strontium platinum arsenide (Sr₂PtAs₂) (Immm, No. 71), (031) slab by r2SCAN → surface energy σ 0.7 J m-2